Task: estimate the DFT (PBEsol) result for a (10-11)-oriented surface of rhombohedral AgCu8 (R-3) (11.3-Å-thick slab).
Answer: work function 4.4 eV

Task: estimate the HSE06 hybrid DFT result for cubic Al12W (Im-3) (remark: doubtful).
Answer: density of states within about 0.4 eV of the Fermi level 0.254 states/eV per atom

Task: estimate the r2SCAN meta-GGA result for neutral carbon in an interstitial position in orthorhombic SrZn (Pnma) (supercell of 32 atoms, under strontium-rich conditions).
Answer: defect formation energy 1.5 eV

Task: estimate the DFT (PBEsol) result for a magnesium-on-bismuth substitution (site 2 of 2) in orthorhombic BiPd3 (Pmma) (1 out of 8).
Answer: density of states within about 0.4 eV of the Fermi level 0.533 states/eV per atom